Calculated properties

DFT-PBEsol gives CoAg (P-6m2) a unit-cell edge length a of 2.693 Å and a unit-cell parameter c of 13.07 Å.

DFT (r2SCAN) predicts that a (110) surface slab of MgSbSe2Br (around 11 Å in thickness, indices relative to the ordered structure's axes) has a conduction band minimum below the vacuum level of 4.16 eV.

optB88-vdW gives a neutral palladium vacancy (VPd) in cubic MgRhPdGa (#216) (32-atom simulation cell, with respect to the elemental phases) (remark: doubtful: it includes the strain energy of another functional's geometry) a ΔE_f of 1.04 eV.

hybrid DFT (HSE06) predicts that tetragonal Mg4Au5Al (101) (#123) (d_slab = 12.7 Å) (remark: doubtful) has a DOS within ~0.2 eV of E_F of 0.250 states/eV per atom.

SevenNet-0 (machine-learned potential) gives a neutral barium vacancy (VBa) in tetragonal Ba4BiP (#123) (24-atom simulation cell, with respect to the elemental phases) a ΔE_f of 0.85 eV.

DFT-PBEsol predicts that a neutral cadmium vacancy (VCd) (site 1 of 2) in monoclinic MgCd2Zn4S7 (#8) (28-atom supercell) has a theoretical maximum bandgap in the neighbourhood of the Fermi energy of 1.677 eV and a theoretical E_gap (HOMO-LUMO) of 0.000 eV.

hybrid DFT (HSE06) gives tetragonal SrAg2Al2 (110) (#129) (d_slab = 6.6 Å) (remark: doubtful: it includes the strain energy of another functional's geometry) a surface formation energy of 0.86 J/m^2.

optB88-vdW predicts that a barium dopant on a lanthanum site (BaLa) in cubic SrLa2O4 (#227) (1 out of 8) has a net magnetic moment of the simulation cell (spin only) of 0.957 μB and a maximum spin magnetic moment on a single atom of 0.142 μB.